First-principles data

Compound & Theory & Remark & Reaction energy (each species adsorbed separately) [eV] \\
\hline
reaction Al(EtCp)Cl* → AlCl* + (EtCp)* on Al-terminated Ni2Al3(10-11) & optB88-vdW//rev-vdW-DF2 & this method puts whole depositions too far uphill & -0.68 \\